Calculated properties

SevenNet-l3i5 (machine-learned potential) gives In substituting for Al (site 1 of 5) in ScAl5N6 (P3m1) (1 in 20) a ΔE_sub of 3.39 eV.
r²SCAN+rVV10 gives a neutral Se vacancy (site 4 of 7) in trigonal Sn2Pt3S3Se7 (P3m1, trigonal) (cell size N_atoms = 45) a mean radial displacement of the defect's first coordination shell (positive outward) of -0.006 Å and a max. displacement of host atoms of 0.119 Å.